At the r2SCAN level, AlN3Sc2 in #164 (P-3m1 chemical order, 17% hetero-pairs) shows a V/N of 10 Å3/atom.